O(2×1)/Mo(110) with threefold-hollow adsorption at θ_O = 0.5, Cl atom (bonded to Ta, and to 2 Mo of the surface; one of 2 alike) of intact adsorbed TaCl5, adsorbed at a surface density of 0.89 × 10¹⁴ per cm² / RPBE ΔSCF on r²SCAN+rVV10 geometries (remark: not checked against measurements; at best metastable, as a reacted form is lower) / core-level Cl 2p3/2 binding-energy shift (relative to Cl bonded to Ta in gaseous TaCl5, 2.32 Å from its heavy neighbour, after adding the adsorbate-free surface's work function): -1.65 eV
Si<sub>32</sub>P<sub>4</sub>O<sub>74</sub> model of phosphosilicate glass with one phosphorus atom per eight silicon atoms, one Cl2 molecule, bottleneck geometry for a single cell: centre to nearest atom of the empty glass 1.74 Å, ring composition 9 Si and 9 O, shortest guest–glass separation Cl···O 2.64 Å / r²SCAN on r²SCAN+rVV10 geometries (remark: not checked against measurements; the glass is a bond-switching model) / barrier to permeation (highest point of the easiest path through the glass, relative to the free gas): 1.97 eV / barrier to diffusion (highest point of the easiest path through the glass, relative to the lowest site): 1.94 eV
initially bare amorphous HfO2, after replacing 10.0 O per nm² by S, 1.20 nm² cell / RPBE//r²SCAN+rVV10 (remark: a rebuilt layer, which a real surface needn't reach; one patch of a glass that a learned potential made; the slab may be too thin) / shift of the vacuum level from the unmodified surface (against the potential deep in the slab): 1.47 eV
bare Si(100) p(2×2) surface with tilted dimers, O atom (bonded to C, and to Si of the surface) of intact adsorbed HCOOH, adsorbed at a surface density of 0.85 × 10¹⁴ per cm² / PBEsol ΔSCF on r²SCAN+rVV10 geometries (remark: not checked against measurements; at best metastable, as a reacted form is lower) / core-level O 1s binding-energy shift (relative to O bonded to C in gaseous HCOOH): -2.92 eV
ZrO<sub>2</sub> with the monoclinic P21/c structure, Ba acceptors on 3.12% of the cation sublattice, O-site vacancies (1.56%) providing charge compensation, on a (001) polar-phase template at 0% epitaxial strain, in its own energetically favored orientation, one Zr<sub>31</sub>BaO<sub>63</sub> quasirandom configuration / PBEsol (remark: not checked against measurements) / energy relative to the polar Pca21 film: -32.6 meV per formula unit
gaseous SiCl3(StBu)⁻, doublet, in loosely held pieces, anion of: (tert-butanethiolato)trichlorosilane / ωB97X-D3(BJ) / shortest Si-Cl distance: 2.095 Å / Si-S distance: 1.976 Å
β-Ga2O3 (C2/m), Bi on Ga's site, on the 4i site with 6 O neighbours at a mean 2.00 Å / r²SCAN with HSE06 band edges (remark: a further charge may be stable) / highest stable charge: 2 e / lowest stable charge: 0.00 e
ZnO(0001) (wurtzite, hydroxylated, 5.6 bridging OH/nm²), In atom (in CH4InO; bonded to O and C, and to 2 O of the surface) of the adsorbed product of the step O-InMe2* + H2O → O-InMe(OH)* + CH4 (earlier: InMe3 binds at O-H and loses Me as CH4), adsorbed at a surface density of 0.92 × 10¹⁴ per cm² / PBEsol ΔSCF on r²SCAN+rVV10 geometries (remark: not checked against measurements; the slab has an unscreened polarization field; the product may have lower forms) / core-level In 3d5/2 binding-energy shift (relative to In bonded to 3 C in gaseous InMe3): -2.70 eV
trisilylamine adsorbed on bare MgO(100), coverage 0.71 per nm², reacted: 2 of its Si on 1 O, its N on 1 Mg, 3 of its H on 1 Mg, rearranged, and in the adsorbate 1 Si-H bond opened and 1 Si-H bond formed / RPBE-D3//r²SCAN+rVV10 (remark: not checked against measurements; other products may be lower) / reactive adsorption energy from the gas (negative if exothermic): -1.44 eV
3C-carborundum (F-43m, No. 216), Sr<sub>Si</sub>, defect charge +2, spin moment 2 μ<sub>B</sub>, concentration 1·10²⁰ cm⁻³, neglecting scattering by free electrons and holes / r²SCAN + T-matrix and Boltzmann transport (remark: this method missed its lab check on dopants that give free carriers; leaves out scattering by the defect's spin or reorientation) / mean phonon-defect scattering rate from the mass change alone (2 THz): 0.35 ns⁻¹ / mean phonon-defect scattering rate from the mass change alone (3 THz): 2.4 ns⁻¹ / mean phonon-defect scattering rate from the mass change alone (4 THz): 13 ns⁻¹ / mean phonon-defect scattering rate from the mass change alone (6 THz): 250 ns⁻¹ / mean phonon-defect scattering rate from the mass change alone (8 THz): 110 ns⁻¹ / mean phonon-defect scattering rate from the mass change alone (12 THz): 54 ns⁻¹
splitting of Rh(CO)<sub>3</sub>* into co-products Rh(CO)<sub>2</sub>* and CO* on the (111) face of rhodium / harmonic transition-state theory on rev-vdW-DF2 (remark: this method missed its lab check on barriers) / log10 of the forward rate constant in s⁻¹ (200 °C): 10.5 / log10 of the forward rate constant in s⁻¹ (300 °C): 11.0 / log10 of the forward rate constant in s⁻¹ (400 °C): 11.3 / log10 of the backward rate constant in s⁻¹ (300 °C, per site at unit coverages): 9.2
amorphous In-Zn-O with In:Zn = 1:3, O atom (bonded to 2 In and 2 Zn; to 2 In and 1 Zn without the defect; 3.36 Å from the defect) at an O vacancy (charge 0; the missing O was bonded to 1 In and 3 Zn; nearest metals Zn at 1.7 Å, In at 1.9 Å, Zn at 2.1 Å, Zn at 2.4 Å and Zn at 3.2 Å) / r2SCAN (remark: not checked against measurements; a learned potential made the glass; it may ionize in a larger cell; with the core hole its sign may differ) / initial-state O 1s binding-energy shift (relative to its element's mean in the defect-free film): -0.28 eV / initial-state O 1s binding-energy shift (relative to the same atom without the defect): -0.04 eV
gaseous Mo(vinyl)F5⁻, doublet, anion of: pentafluoro(vinyl)molybdenum / ωB97X-D3(BJ) / lowest Hirshfeld spin population on one F atom: -0.01 / highest Hirshfeld spin population on one F atom: 0.06
TiO<sub>2</sub>/SiO<sub>2</sub> superlattice (rutile phase, (001) stacking), 3 and 1 cation planes in turn, stress-free, space group Amm2, the ideal rutile cell's axes a ≤ b, single domain at 0 K and fixed strain / r²SCAN+rVV10 with PBEsol's Born charges and ε∞ (remark: this method missed its lab check; the cell is polar, so this may be a frozen ferroelectric's response; undoped rutile TiO2 comes out much too soft) / lowest principal static permittivity: 43.3 / middle principal static permittivity: 45.9 / highest principal static permittivity: 83.1
amorphous Si3N4 with 4.3 NH2 and 4.3 NH per nm², (1,3-cyclohexadiene)(p-cymene)ruthenium adsorbed, 1.16 nm² cell / transition-state theory on HSE06-D3(BJ)//r²SCAN+rVV10 (remark: not checked against measurements; one patch of a glass that a learned potential made; the slab has a lower form) / Arrhenius activation energy of molecular desorption (250 °C): 1.05 eV / log10 of the rate constant of molecular desorption in s⁻¹ (150 °C): 5.7 / log10 of the rate constant of molecular desorption in s⁻¹ (250 °C): 8.2 / log10 of the rate constant of molecular desorption in s⁻¹ (350 °C): 9.8 / log10 of the rate constant of molecular desorption in s⁻¹ (450 °C): 10.9
In-site-doped In<sub>2</sub>O<sub>3</sub> (Ia-3) with [Al]/([Al] + [In]) = 1.56% (4.8×10²⁰ cm⁻³), periodically repeated neutral dopants, site with 6 O neighbors and point symmetry -3, r2SCAN lattice constants of the pristine host, no SOC / LAK on r²SCAN geometries (remark: the same calculation in HSE06 missed its lab check; another form is close in energy, and other methods may prefer it) / calculated change in the band gap on doping (between the host-like band edges): -0.005 eV
initially bare Al(110), after adsorbing 8.9 H per nm², 0.90 nm² cell / r²SCAN+rVV10 (remark: a rebuilt layer, which a real surface needn't reach; from a provisional projection) / mean H-Al ICOHP (added H bonded to 2 Al): -3.22 eV / mean H-Al bond order ICOBI (added H bonded to 2 Al): 0.41
gas-phase dissociative ionization e⁻ + MePO3H2 → CH3P(O)OH⁺ + OH + 2 e⁻, parent molecule: methylphosphonic acid / ωB97M-V//ωB97X-D3(BJ) (remark: not checked against measurements) / thermochemical threshold energy at 0 K: 12.58 eV
bare W(110) versus amorphous Si3N4 with 4.3 NH2 and 4.3 NH per nm², initial uptake of Hf(NO3)4 after the inhibitor acetic acid (100 Pa; a layer with a one-molecule gap in each cell wherever it stays), precursor at 10 Pa / transition-state theory on optB88-vdW//r²SCAN+rVV10 (no better than guessing on published processes) (remark: r2SCAN+rVV10 missed its lab check on sticking probabilities; first steps on ideal surfaces, not a film's selectivity; one patch of a glass that a learned potential made; the limits are for a further step that takes 1 s or no time; the slab has a lower form; this approach missed its lab check on selectivity; uptake on W(110) is rough) / lower limit of log10 of the uptake rate on W(110) over that on Si3N4 (150 °C): 0.0 / upper limit of log10 of the uptake rate on W(110) over that on Si3N4 (150 °C): 5.1
the gas-phase dissociative electron attachment e⁻ + nPrNH2 → nPr⁻ + NH2, parent molecule: propylamine / CCSD(T)//ωB97X-D3(BJ) (remark: not checked against measurements) / thermochemical threshold energy at 0 K: 3.60 eV
Ni on free-standing pristine 1L 1H-MoS<sub>2</sub> under +6% biaxial strain (tensile) / r²SCAN+rVV10 (remark: this method missed its lab check) / binding energy (at its deepest site, against the free atom, positive if bound): 3.57 eV / energy relative to the free atom (at the transition state for passing through): -2.10 eV / energy relative to bulk Ni (at its deepest site): 1.28 eV / energy relative to bulk Ni (at the transition state for passing through): 2.74 eV
splitting of CCCO* into co-products C2* and CO* on the (10-15) face of ruthenium / r²SCAN+rVV10//rev-vdW-DF2 (remark: not checked against measurements) / reaction energy (each species adsorbed separately): -1.21 eV
excess Mo atom in non-crystalline Al<sub>2</sub>O<sub>3</sub>, q = +3, E<sub>F</sub> = E<sub>g</sub>/2 above the VBM, average of the lowest-energy sites of all cells / r2SCAN (remark: not checked against measurements; a learned potential made the glass; the glass settled further in some cells) / solution energy (against bulk Mo): 2.28 eV / solution energy (against a free Mo atom): -3.34 eV
intermediate in the aqueous cleavage of the Sn-O bond of Sn(OH)3-OIn(OH)2(H2O) (a cluster model of an oxide of In, Ga, Zn or Sn, such as IGZO or ITO) by F⁻, 3 further explicit waters, etchant at 1 mol/L, a path on which the metal first binds the new group; at this point: with the bond whole and a new group other than water on the metal / B3LYP-D4/C-PCM / Sn-O distance (bond to the leaving group): 2.128 Å / Sn-F distance (new bond): 2.030 Å / angle between the new bond and the bond to the leaving group: 175 degrees
amorphous Ga-Zn-O with Ga:Zn = 1:1, Zn atom (bonded to 4 O at 1.93 to 2.14 Å), pristine, quenched model 2 / r2SCAN (remark: such values missed their lab check; a learned potential made the glass) / quadrupole coupling C_Q of ⁶⁷Zn: 24.1 MHz / field-gradient asymmetry η: 0.56
amorphous SiO<sub>2</sub> with 4.1 OH per 100 Å² of surface, reaction O-H* + Mo(cht)(CO)3 → O-Mo(CO)3(cht·H)* (Mo(cht)(CO)3 = tricarbonyl(cycloheptatriene)molybdenum) at a full inhibitor layer of acetic acid (bound by AcOH + OH* → C2H3O2* + H2O; 3.4 per nm²), supercell area of 1.45 nm² / r²SCAN+rVV10 (remark: one patch of a glass that a learned potential made; the slab has a lower form) / Bader charge of the reacting O atom at the transition state: -1.52 e / Bader charge of the reacting H atom at the transition state: 0.41 e / Bader charge of the reacting Mo atom at the transition state: 1.39 e / Bader charge of the reacting C atom at the transition state: -0.27 e
gas-phase ion-pair dissociation e⁻ + GeFI → GeI⁺ + F⁻ + e⁻ / B2GP-PLYP-D3(BJ)//ωB97X-D3(BJ) (remark: not checked against measurements) / thermochemical threshold energy at 0 K: 9.03 eV
clean rutile SnO<sub>2</sub>(110), Cl atom (bonded to Sn of the surface) of the adsorbed product of the step MoO2Cl2 → MoO2Cl* + Cl*, adsorbed at a surface density of 0.78 × 10¹⁴ per cm² / PBEsol ΔSCF on r²SCAN+rVV10 geometries (remark: its lab check passed, but had no case like this; the product may have lower forms) / core-level Cl 2p3/2 binding energy (from the vacuum level of the adsorbate-free surface, calibrated to one measured line): 204.07 eV
gaseous Mo(C4H6)(CO)2, name: (butadiene)dicarbonylmolybdenum / r²SCAN-D4//ωB97X-D3(BJ) (remark: not checked against measurements; a ground state's spin is unsure) / adiabatic ionization energy: 7.21 eV
Si<sub>2</sub>H<sub>6</sub> adsorbate on PtSi(011) with Si termination, indexed with axes b < a < c / RPBE//rev-vdW-DF2 (remark: the same calculation in rev-vdW-DF2 missed its lab check) / adsorption energy (negative if bound): 0.22 eV / formation energy (against SiH4(g) and H2(g)): 0.34 eV
α-aluminium oxide (R-3c, No. 167), C<sub>i</sub>, charge +1, spin 1/2, about C1 symmetry, nucleus: O with 4 Al at 1.86 to 2.00 Å, 2.4 Å from the atom with the most spin / HSE06 (remark: this charge is never the stable one) / principal ¹⁷O hyperfine value (smallest in size): -24.3 MHz / principal ¹⁷O hyperfine value (middle in size): -24.4 MHz / principal ¹⁷O hyperfine value (largest in size): -48.3 MHz / core-polarization part of the isotropic ¹⁷O hyperfine coupling: 5.84 MHz
Be-Sn co-doped wurtzite GaN with 8.33% Be and 8.33% Sn on the cation sites, fully relaxed, single Ga<sub>40</sub>Be<sub>4</sub>Sn<sub>4</sub>N<sub>48</sub> SQS, single domain / HSE06 (remark: the same calculation in r2SCAN+rVV10 missed its lab check) / piezoelectric constant d33: 2.8 pm/V / piezoelectric constant d31: -1.4 pm/V / piezoelectric constant d15: -2.9 pm/V / piezoelectric constant d33,f of a clamped film (along c): 2.07 pm/V